Simulation summary

PW91 predicts that orthorhombic VTaO₄ (Cmmm) (at 5 GPa) has a magnetic moment of 0.3 μB/atom. DFT (PBEsol) gives orthorhombic iron(III) niobate (Cmmm) (spins antiparallel between neighbouring (110) planes) a magnetic moment of 0.0 μB/atom. PBE+U predicts that tetragonal Cs₃CoBr₅ (I4/mcm) ((001) in-plane biaxial strain of +2%) has a magnetic moment of 0.3 μB/atom. WC predicts that tetragonal SmSbTe (P4/nmm) ([110], [001] shear strain component = +1.5%) has a magnetic moment of 1.8 μB/atom.